First-principles data

Q: What does DLPNO-CCSD(T)/CBS//B3LYP-D4 plus ωB97M-V/SMD solvation give for the aqueous reaction with reactants HF and SiH$_{2}$(OH)(GeH$_{3}$) and products SiHF(OH)(GeH$_{3}$) and H$_{2}$ (non-ionized species at 1 mol·L⁻¹ in pure water, solvent not modeled explicitly) (remark: checked against only a few measurements; the continuum hydrates HF too weakly)?
A: The Gibbs energy of reaction at 25 °C is -112.3 kJ/mol.

Task: estimate the ωB97M-V/SMD//B3LYP-D4 result for the reaction between HF and Sc(OH)$_{2}$(NHScF$_{2}$(H$_{2}$O))(H$_{2}$O) in water yielding Sc(OH)$_{2}$(NH$_{2}$)(H$_{2}$O) and ScF$_{3}$(H$_{2}$O) (non-ionized species at 1 mol·L⁻¹ in pure water, solvent not modeled explicitly) (remark: checked against only a few measurements; the continuum hydrates HF too weakly).
Answer: Gibbs energy of reaction at 25 °C -113.5 kJ/mol and electronic energy of reaction -99.7 kJ/mol

Q: What does DLPNO-CCSD(T)/CBS//B3LYP-D4 plus ωB97M-V/SMD solvation give for the aqueous reaction with reactants S(O)$_{2}$(OH)(OOH) and SiH(OH)$_{2}$(GeH$_{3}$) and products H$_{2}$SO$_{4}$ and SiH(OH)$_{2}$(OGeH$_{3}$) (non-ionized species at 1 mol·L⁻¹ in pure water, solvent not modeled explicitly) (remark: checked against only a few measurements)?
A: The Gibbs energy of reaction at 25 °C is -501.7 kJ/mol.

Q: What does LC-ωPBE-D3(BJ)/SMD//B3LYP-D4 give for the aqueous reaction with reactants S(O)$_{2}$(OH)(OOH) and GeH$_{3}$(GeH$_{3}$) and products H$_{2}$SO$_{4}$ and GeH$_{2}$(OH)(GeH$_{3}$) (non-ionized species at 1 mol·L⁻¹ in pure water, solvent not modeled explicitly) (remark: checked against only a few measurements)?
A: The Gibbs energy of reaction at 25 °C is -379.7 kJ/mol.